Computed values

Within DFT (r2SCAN), CoNiSb (No. 129) is found to have a mean Ni Bader volume of 11.6 Å3, a mean Co Bader volume of 12.6 Å3 and a mean Sb Bader volume of 21.7 Å3. Within DFT (r2SCAN), Y2Pd3Ga9 (No. 15) is found to have a mean Y Bader volume of 15.8 Å3, a mean Pd Bader volume of 19.6 Å3 and a mean Ga Bader volume of 16.6 Å3. Within DFT (r2SCAN), PbCeCuSe4 (P21/m) is found to have a mean Pb Bader volume of 25.4 Å3, a mean Ce Bader volume of 19.8 Å3, a mean Cu Bader volume of 13.5 Å3 and a mean Se Bader volume of 28.8 Å3. VW3Mo2 (No. 65) was studied in DFT (r2SCAN), where its mean V Bader volume equals 10.7 Å3, its mean W Bader volume equals 17.0 Å3 and its mean Mo Bader volume equals 15.3 Å3.